DFT results

Task: estimate the DFT-r2SCAN result for MgSnPBi (space group I212121).
Answer: E_form -0.19 eV atom⁻¹

Task: estimate the DFT-PBEsol result for PuAl (space group P4/mmm).
Answer: E_form -0.38 eV atom⁻¹

Task: estimate the vdW-DF2 result for monoclinic Bi6Sn3SbAs2 (space group #12).
Answer: E_form 0.13 eV atom⁻¹

Q: What does AM05 give for rhombohedral AlAg4 (space group #166) (remark: doubtful: it includes the strain energy of another functional's geometry)?
A: The E_form is -0.04 eV atom⁻¹.

Task: estimate the DFT-HSE06 result for Ni2AuAgPb4 (space group P2/m).
Answer: E_form 0.05 eV atom⁻¹

Q: What does DFT-r2SCAN give for Y2Nb3VGe4 (space group C222)?
A: The E_form is -0.67 eV atom⁻¹.

Q: What does DFT-HSE06 give for Y4PbPTe2 (space group Imma)?
A: The E_form is -1.39 eV atom⁻¹.

Task: estimate the DFT (LDA) result for trigonal Sn4Au3Co (space group #164).
Answer: E_form -0.20 eV atom⁻¹

Task: estimate the DFT (LDA) result for Fe9Co2Pd (space group P4/mmm).
Answer: E_form 0.07 eV atom⁻¹

Q: What does rev-vdW-DF2 give for VSn2Pt2S10 (space group P-3m1)?
A: The E_form is -0.56 eV atom⁻¹.

Task: estimate the DFT-PBEsol result for orthorhombic PbCdAu2S4 (space group #31).
Answer: E_form -0.15 eV atom⁻¹

Q: What does OFR2 give for orthorhombic PbCu2Se2Te (space group #44) (remark: doubtful: it includes the strain energy of another functional's geometry)?
A: The E_form is -0.18 eV atom⁻¹.

Task: estimate the DFT-r2SCAN result for monoclinic Ni3RuCu3Mo (space group #8).
Answer: E_form 0.16 eV atom⁻¹

Task: estimate the MS2 result for orthorhombic ZrHfO4 (space group #65) (remark: doubtful: it includes the strain energy of another functional's geometry).
Answer: E_form -3.49 eV atom⁻¹

Task: estimate the DFT-r2SCAN result for Na2Ni3O4 (space group Immm).
Answer: E_form -1.29 eV atom⁻¹

Task: estimate the DFT-PBEsol result for cubic GaNi2S4 (space group #227).
Answer: E_form -0.47 eV atom⁻¹

Task: estimate the RPA@r²SCAN result for tetragonal GaOs2W (space group #123).
Answer: E_form 0.02 eV atom⁻¹

Q: What does MACE-MPA-0 (machine-learned potential) give for trigonal HfTa2Sr3O9 (space group #164)?
A: The E_form is -3.17 eV atom⁻¹.

Task: estimate the DFT-HSE06 result for MoPt5 (space group P-62m) (remark: doubtful: it includes the strain energy of another functional's geometry).
Answer: E_form -0.19 eV atom⁻¹

Task: estimate the DFT-PBEsol result for cubic GaNiCr4S8 (space group #216).
Answer: E_form -0.71 eV atom⁻¹

Q: What does DFT-PBEsol give for trigonal Al2Cu3PdZr2 (space group #156)?
A: The E_form is -0.49 eV atom⁻¹.

Task: estimate the DFT-r2SCAN result for rhombohedral Pb2Si7C (space group #160).
Answer: E_form 0.37 eV atom⁻¹

Q: What does DFT-PBEsol give for monoclinic Na4HClBr2 (space group #10)?
A: The E_form is -1.31 eV atom⁻¹.

Q: What does LAK give for CaCo2Si2 (space group I4/mmm) (remark: doubtful: it includes the strain energy of another functional's geometry)?
A: The E_form is -0.36 eV atom⁻¹.

Task: estimate the DFT-PBEsol result for ZrGaAl2 (space group I4/mmm).
Answer: E_form -0.53 eV atom⁻¹

Task: estimate the DFT-PBEsol result for monoclinic Cu3Pd5 (space group #12).
Answer: E_form 0.01 eV atom⁻¹

Task: estimate the DFT (LDA) result for trigonal Bi2SbTe3 (space group #164) (remark: doubtful: it includes the strain energy of another functional's geometry).
Answer: E_form -0.15 eV atom⁻¹

Task: estimate the DFT-PBEsol result for HgInAsSe (space group R3m).
Answer: E_form -0.22 eV atom⁻¹

Q: What does DFT-r2SCAN give for Sn2Ge5Si (space group Pmm2)?
A: The E_form is 0.07 eV atom⁻¹.

Task: estimate the DFT-PBEsol result for monoclinic Be2HgCdMg4Se8 (space group #6).
Answer: E_form -0.82 eV atom⁻¹

Q: What does SevenNet-0 (machine-learned potential) give for cubic In2Ca6O (space group #225)?
A: The E_form is -0.98 eV atom⁻¹.

Task: estimate the DFT-r2SCAN result for monoclinic TiWCa2O6 (space group #12).
Answer: E_form -3.00 eV atom⁻¹